Calculated properties

| Crystal | System | Theory | Remark | Energy change on desorption of the gaseous product [eV] |
|---|---|---|---|---|
| α-cristobalite SiO₂(101) with mixed OSiMe3/OH termination (2.4 and 2.4 nm⁻², respectively) | etch step (*O)Si(CH3)3 + HF(g) → (*O)SiF(CH3)2 + CH4(g) (HF replacing CH3), 1.63 nm² surface cell | HSE06-D3(BJ)//r2SCAN+rVV10 | not checked against measurements; a better way to the gas may need less | 0.20 |